r2SCAN+rVV10//rev-vdW-DF2 run on reaction ZrI4(g) + 7/4 [AlI3]2(g) + 13/2 H2(g) → ZrAl3(s) + 1/2 AlI3(g) + 13 HI(g) (remark: this method missed its lab check, putting depositions too far uphill) finished: ΔE_rxn (electronic) = 13.83 eV, reaction Gibbs energy at 200 °C with all gaseous species at partial pressures of 1 bar = 10.40 eV, reaction Gibbs energy at 300 °C with all gaseous species at partial pressures of 1 bar = 9.78 eV, reaction Gibbs energy at 400 °C with all gaseous species at partial pressures of 1 bar = 9.17 eV
LAK on r2SCAN geometries run on amorphous Ga-Zn-O with Ga:Zn = 1:5, Zn atom (bonded to 3 O and 1 H; to 4 O without the defect; 1.67 Å from the defect) at interstitial H (charge -1; as H on metal; nearest metals Zn at 1.6 Å, Zn at 1.7 Å, Zn at 2.8 Å, Zn at 3.1 Å and Zn at 3.2 Å) (remark: such values missed their lab check; a learned potential made the glass; usually not the lowest form at this charge; includes a lasting rearrangement of the glass) finished: ⁶⁷Zn C_Q = 25.3 MHz
DFT-HSE06 run on ordered Hf0.5Zr0.5O2 (Pc), Ta on the Hf site next to Al on the Hf site, polar orthorhombic phase, Hf and Zr in alternate (001) planes, charge +1, spin 1/2, about C1 symmetry, nucleus: O with 2 Hf at 2.02 to 2.22 Å and 1 Zr at 2.15 Å, 2.68 Å from the atom with the most spin finished: isotropic ¹⁷O hyperfine constant A_iso = -11.3 MHz, anisotropic part b of the ¹⁷O hyperfine interaction (A∥ = a_iso + 2b) = -9.41 MHz, CQ(¹⁷O) = 1.78 MHz, asymmetry parameter η = 0.51, Voronoi atomic spin population ρ = 0.053 electrons, local s-channel spin population (PAW-sphere projection) = 0.002 electrons
LAK on r2SCAN geometries run on amorphous In-Ga oxide (In:Ga = 3:1), In atom (bonded to 5 O at 2.06 to 2.18 Å), defect-free, quenched sample 8 (remark: such values missed their lab check, which had only other elements; a learned potential made the glass) finished: ¹¹⁵In quadrupole coupling C_Q (eQV_zz/h) = 260 MHz
HSE06 at r2SCAN's lattice run on α-quartz silica, S on the O site next to Ga on the Si site, charge +1, C1 symmetry finished: bond length r(S–O) in the defect centre = 1.634 Å
rev-vdW-DF2 run on clean Si0.5Ge0.5(001)-2×1, band of the twist of SiH2 bonded to two Si (mixed with the wag of SiH2 bonded to two Si; rock of SiH3 bonded to Si; one mode per cell) at the reacting site after the step Si2H6(g) → Si2H5* + H* (at the two atoms of one dimer (bare Si and bare Si)), 2.5 nm² cell (remark: the product may have lower forms) finished: ω_harm = 648 cm⁻¹
DFT-r2SCAN run on Rh at the coincidence interface of Cu(111) with N-terminated TiN(111), substituting on the most open Cu site, one solute atom per 0.66 nm², matched at 4:3 surface cells, rotated by 30°, TiN strained by -2.4% and -2.4% (remark: not checked against measurements; an idealized interface, with no sites tried inside the TiN) finished: solute segregation energy, referenced to a substitutional site in bulk Cu (negative values favour segregation) = 0.02 eV
DD-PBE0 on HSE06 geometries run on aluminum nitride (AlN), W on the Al site, charge 0, spin 3/2, about Cs symmetry, nucleus: Al with 4 N at 1.86 to 1.90 Å, 3.31 Å from the atom with the most spin, mean of 2 alike (remark: the ground state is unsure; the isotropic part lacks core polarization) finished: ²⁷Al isotropic hyperfine coupling constant = 6.75 MHz, ²⁷Al anisotropic hyperfine constant b (A∥ = a + 2b) = 0.49 MHz